DFT results

Crystal, Space group, Theory, Result
C14H12CdN6O2S2, P2_1/c, r2SCAN+rVV10, mean Bader charge on cadmium atoms 1.26 e; mean Bader charge on carbon atoms 0.44 e; mean Bader charge on oxygen atoms -1.26 e; mean Bader charge on nitrogen atoms -1.35 e; mean Bader charge on hydrogen atoms 0.24 e; mean Bader charge on sulfur atoms 0.14 e
La2AlSn, Amm2, r²SCAN, electronic density of states at the Fermi level N(E_F) 0.49 per eV per atom
MnNi3Zn4, Immm, r²SCAN, mean Bader charge on manganese atoms 0.64 e; mean Bader charge on nickel atoms -0.37 e; mean Bader charge on zinc atoms 0.11 e
CaZr3Rh4, R-3m, r²SCAN, real relative permittivity (n² − k²) at 633 nm 0.00; imaginary part of the relative permittivity at 633 nm 15